DFT results

## α-alumina, hafnium-hydrogen pair (Hf_Al–Hᵢ), C1 geometry, q = -2
PBEsol at r2SCAN's lattice results
hydrogen–aluminum bond distance in the defect center: 1.656 Å